Simulation summary

1. Co5Ni4 (space group I4/mmm): DFT (r2SCAN) resistivity–mean free path product along the worst axis 8.36 ×10⁻¹⁶ Ω m², transport spin polarisation 73 %
2. Nb14IrPt (space group Cmmm): DFT (r2SCAN) resistivity–mean free path product along the worst axis 12.2 ×10⁻¹⁶ Ω m²